First-principles data

According to WC, Zr₃CN₂ (P3̄m1) has a density of states N(E) averaged over approximately EF ± 0.4 eV of 0.299 states/eV per atom.
At the PBE+D3(BJ) level, As₃SbSe₃Te₃ (Pm) shows an E_form of -0.07 eV per atom.